Simulation summary

Task: estimate the HSE06 on r2SCAN geometries result for an O atom (bonded to 2 In and 2 Zn; 3.02 Å from the defect) at an O vacancy holding one H (charge +1; as H on metal; the missing O was bonded to 1 In and 2 Ga; nearest metals Ga at 1.7 Å, In at 2.2 Å, Ga at 2.5 Å, Zn at 3.0 Å and Ga at 3.5 Å) in a-InGaZnO4 at a low density of 5.53 g/cm³ (remark: such values missed their lab check; a learned potential made the glass).
Answer: oxygen-17 quadrupolar coupling C_Q -4.65 MHz